First-principles data

1. MgZnO2 [Cmmm], at 3 GPa: PET-MAD-S 1.6 (machine-learned potential) average lattice thermal conductivity at 300 K 26.19 W/m·K, orientation-averaged phonon thermal conductivity at 300 K for isotopically pure material 27.94 W/m·K